trigonal TiAlSi2C3N (P3m1), (11-20) face
functional: r²SCAN
E_surf: 2.60 J/m2

orthorhombic CsBI4 (Pnma), (211) face
functional: r²SCAN
E_surf: 0.07 J/m2

hexagonal MoAgSbS (P63mc), (20-21) face
functional: r2SCAN+rVV10
remark: may be polar
E_surf: 1.11 J/m2

cubic MnSb2 (Pa-3), (100) face
functional: r²SCAN
E_surf: 0.51 J/m2